Computed values

r2SCAN+rVV10 run on tetragonal (P42/nmc) Hf0.5Zr0.5O2 with Sc on 3.12% of the cation sites and H on 1.56% of the anion sites, stress-free, one quasi-random Zr16Hf15ScO63H cell (remark: not checked against measurements) finished: theoretical band gap (counting any defect levels) = 4.59 eV
ωB97X-D3(BJ) run on gaseous Sc(CH3CH2O)Cl2 finished: dipole moment = 3.75 D
r²SCAN run on TiSi (space group Pnma), vacancy-mediated migration of Sc, on the Ti site, paired with a V_Ti, axes b < c < a finished: Bader charge of Sc (in the lowest state) = 1.43 e, magnetic moment of Sc (in the lowest state) = 0 μB, relaxation volume (in the lowest state) = 4.2 Å³, shortest Sc-Si distance (in the lowest state) = 2.61 Å, shortest Sc-Ti distance (in the lowest state) = 3.22 Å
r2SCAN-D4//ωB97X-D3(BJ) run on gas-phase dissociative ionization e⁻ + Pd(OH)(Me-amd) → Pd(Me-amd)⁺ + OH + 2 e⁻, Me-amd: N,N'-dimethylacetamidinato (remark: not checked against measurements) finished: thermochemical threshold energy at 0 K = 9.60 eV
r2SCAN with a full core hole run on a-InGaO (In:Ga = 2:1), O atom (neighbours In at 2.11 Å (which has 6 O), In at 2.13 Å (5 O), In at 2.23 Å (5 O), In at 2.25 Å (6 O)), defect-free, melt-quenched sample 5, broadened by 1 eV, energy scale aligned to the experimental peak of ZnO (remark: not checked against measurements; a learned potential made the glass) finished: peak cross-section of the O K-edge absorption (1st of 2 peaks) = 1.13 Mb, peak cross-section of the O K-edge absorption (2nd of 2 peaks) = 0.74 Mb
GGA-PBEsol run on anatase-phase TiO2/ZrO2 superlattice with (100) interfaces, 2 and 2 cation planes in turn, stress-free, space group P2/c, the ideal anatase cell's axes, single domain at 0 K and fixed strain (remark: the same calculation in r2SCAN+rVV10 missed its lab check) finished: mean static permittivity = 32.2, static permittivity normal to the layers = 27.8, static permittivity along a = 27.8, static permittivity along b = 40.3, static permittivity along c = 28.6
r²SCAN run on zinc-blende ZnSe (space group F-43m), H-Cl pair (H_i–Cl_Se), global-minimum configuration found for each charge state (remark: not checked against measurements) finished: lowest principal value of the elastic dipole (positive if it expands the crystal) (charge 0) = -2.4 eV, middle principal value of the elastic dipole (positive if it expands the crystal) (charge 0) = 3.4 eV, highest principal value of the elastic dipole (positive if it expands the crystal) (charge 0) = 4.7 eV
r2SCAN ΔSCF run on a-InZnO (In:Zn = 1:5), Zn atom (neighbours O at 1.97, 1.98 and 2.01 Å; H at 1.64 Å; nearest metal Zn at 2.93 Å; 1.64 Å from the defect) at an O vacancy holding one H (charge -1; as H on metal; the missing O was bonded to 2 In and 2 Zn; nearest metals Zn at 1.8 Å, Zn at 2.0 Å, In at 2.3 Å, In at 2.7 Å and Zn at 3.4 Å) (remark: not checked against measurements; a learned potential made the glass; it may ionize in a larger cell; metals trap two of the electrons, and in HSE06 such forms are almost never as stable as charge +1; without the cell's charged background, about 0.2 eV higher per unit of positive charge) finished: core-level Zn 2p binding-energy shift (relative to its element's mean in the defect-free film) = 0.07 eV
HSE run on α-quartz SiO2 (space group P3_221), Na-C pair (Na_i–C_O), charge 0, spin 1/2, about C1 symmetry, nucleus: C with 3 Si at 1.82 to 1.85 Å, part of the defect and with the most spin finished: isotropic ¹³C hyperfine coupling a = 63.0 MHz, axial ¹³C hyperfine coupling b (A∥ = a + 2b) = 68.7 MHz, net spin on the atom (in its Voronoi cell) = 0.820 electrons, net s spin on the atom (in its PAW sphere) = 0.022 electrons, net p spin on the atom (in its PAW sphere) = 0.383 electrons
r2SCAN+rVV10 run on clean (110) surface of GaSb, neutral Si atom on Sb's site, periodic surface cell, 1.58 nm² finished: Bader charge of the Si atom (in the top atomic layer) = -0.22 e, Bader charge of the Si atom (in the second atomic layer) = -0.17 e, Bader charge of the Si atom (in the third atomic layer) = -0.16 e, Bader charge of the Si atom (in the fourth atomic layer) = -0.15 e, Bader charge of the Si atom (in the sixth atomic layer) = -0.15 e
HSE06 on r2SCAN geometries run on amorphous Ga-Zn oxide (Ga:Zn = 1:2), O atom (bonded to 1 Ga and 3 Zn; 3.35 Å from the defect) at an O vacancy (charge 0; the missing O was bonded to 1 Ga and 3 Zn; nearest metals Zn at 1.6 Å, Zn at 1.7 Å, Ga at 1.8 Å, Zn at 2.3 Å and Zn at 3.5 Å) (remark: such values missed their lab check; a learned potential made the glass) finished: quadrupole coupling C_Q of ¹⁷O = 2.47 MHz
r2SCAN on r2SCAN+rVV10 geometries run on AlN(10-10), with one NH2 on each top Al and one H on each top N, surface N atom (bonded to 3 H and Al; donating an H bond to Br, donating an H bond to N; 0.1 Å above the adsorbate-free surface's top heavy atom) beside reacted HBr (split into Br (with no bond to the surface) and H (on N)), coverage 1.08 per nm² (remark: other products may be lower) finished: Bader charge of N (ground state) = -1.51 e, Bader charge of N (with the core hole, counting its charge) = -1.42 e
optB88-vdW//rev-vdW-DF2 run on Si2Cl6* → 2 SiCl3* on Si-terminated tetragonal MoSi2(112) with 6.5 Cl/nm² preadsorbed, cell cross-section 1.24 nm^2 (remark: the same calculation in rev-vdW-DF2 missed its lab check on clean surfaces' barriers; the surface itself rearranges; the layer rearranges into a higher form than its reference, and a lower one may exist; may include a further rebuilding of the surface; a lower path, on which other bonds change too, may exist) finished: activation barrier from the adsorbed reactant = 3.61 eV, energy of the transition state relative to the gas-phase reactant = 2.89 eV
HSE06 ΔSCF on r2SCAN geometries run on wurtzite BeO, substitutional F impurity at the O site, charge -1, atom: Be with 3 O at 1.65 to 1.67 Å and 3 Be at 2.06 to 2.17 Å, 2.8 Å from the defect (remark: such values missed their lab check, which had only other elements) finished: core-level Be 1s binding-energy shift (relative to the perfect crystal) = -2.08 eV
r²SCAN run on Nb4N3 (space group I4/mmm), one H atom captured by the N monovacancy, most favorable of the nonequivalent N sites, H in 6-fold Nb coordination, counting the cost of creating the vacancy, chemical potentials of H from gaseous H2 and of N from its elemental phase (remark: not checked against measurements; a site further from the vacancy may bind it more) finished: solution energy (without zero-point energy) = 1.96 eV, solution energy (with zero-point energy) = 2.00 eV
rev-vdW-DF2//r2SCAN+rVV10 run on clean Si(001)-(2×1) under +1.5% biaxial strain, reaction C (second layer) + Si (top layer) → C (top layer) + Si (second layer) (direct exchange between the top two layers; the two bonded atoms swap places directly, with no adatom or vacancy to help), periodic surface cell, 2.44 nm² (remark: not checked against measurements; the reference surface relaxed to a lower form) finished: activation barrier = 1.54 eV
optB88-vdW on rev-vdW-DF2 geometries run on bare RuAl(110), ordered monolayer of the carboxylic acid C3H6O2 (R-COOH → RCOO* + ½ H2, R = ethyl) (remark: this kind of calculation missed its lab check; r2SCAN+rVV10's magnetism here may be an artefact) finished: packing density with the lowest energy per molecule (out of 3.19, 3.99 and 5.32) = 5.32 molecules/nm²
r2SCAN+rVV10 run on polar orthorhombic (Pca21) Hf0.5Zr0.5O2 with Ga on 3.12% of the cation sites and P on 3.12% of the cation sites, fully relaxed, one Hf15Zr15GaPO64 SQS, uniform switching through the tetragonal P4_2/nmc structure (remark: not checked against measurements; the tetragonal structure is distorted) finished: switching barrier = 41.7 meV per formula unit, energy of the reversed state relative to the start, with the dopants left in place = -4.8 meV per formula unit, spontaneous polarization (half the charge switched along c) = 44.6 μC/cm²
PBEsol on r2SCAN geometries run on HfC (space group Fm-3m), Rh impurity, chemical potentials bounded by the elemental phases or spontaneous vacancy formation, competing compounds not considered (remark: the same calculation in r2SCAN missed its lab check) finished: equilibrium activation energy of diffusion by C vacancies, from its most stable site (Hf-rich) = 2.77 eV, equilibrium activation energy of diffusion by C vacancies, from its most stable site (C-rich) = 6.42 eV
TASK on r2SCAN geometries run on AlSb (F-43m) with Be on 6.25% of the Al sites (1.1×10²¹ cm⁻³), periodic array of neutral dopants, at the undoped r2SCAN+rVV10 lattice, no spin-orbit coupling (remark: not checked against measurements) finished: shift of the valence band edge on doping (aligned at the host's cores) = 0.144 eV, spectral weight kept by the valence band edge = 99 %, share of the valence band edge on Be = 1.0 %, shift of the conduction band edge on doping (aligned at the host's cores) = 0.107 eV, spectral weight kept by the conduction band edge = 100 %, share of the conduction band edge on Be = 1.3 %
ωB97X-D3(BJ) run on gaseous Nb((CH3)3CN)(N(CH3)2)2I finished: dipole moment = 3.69 D
PBEsol ΔSCF on r2SCAN+rVV10 geometries run on pristine copper (111) substrate, surface Cu atom (bonded to H and 9 Cu; level with the adsorbate-free surface's top heavy atom; one of 2 alike) beside the adsorbed product of the step C5H5* → C5H4* + H* (earlier: Cp is adsorbed alone), adsorbed at an areal density of 1.14/nm² (remark: its lab check passed, but had no case like this; the product may have lower forms) finished: core-level Cu 2p3/2 binding energy (from the Fermi level, calibrated to one measured line) = 932.74 eV, core-level Cu 2p3/2 binding-energy shift (relative to the substrate's own line) = -0.08 eV
r2SCAN+rVV10//rev-vdW-DF2 run on CH3CH2I* → CH3CHI* + H* on Ru(0001) precovered with 9.8 O/nm², cell cross-section 1.02 nm^2 (remark: the same calculation in rev-vdW-DF2 missed its lab check on clean surfaces' barriers; the layer rearranges into a higher form than its reference, and a lower one may exist) finished: activation barrier from the adsorbed reactant = 1.29 eV, reverse activation barrier from the separately adsorbed products = 0.92 eV
harmonic transition-state theory on r2SCAN+rVV10//rev-vdW-DF2 run on reaction AlH3(N(CH3)3)* → AlH3* + N(CH3)3* on Al/Rh-terminated RhAl(110) precovered with 5.9 Cl per nm², cell cross-section 1.01 nm^2 (remark: the same calculation in rev-vdW-DF2 missed its lab check on clean surfaces' barriers; the barrier may be too high, as the path starts above the reactants' lowest state; only an estimate, as no saddle converged; may be too fast, as any rise to the separated fragments isn't counted) finished: log10 of the reaction probability per collision from the gas (300 °C, if the layer doesn't block it) = 0.0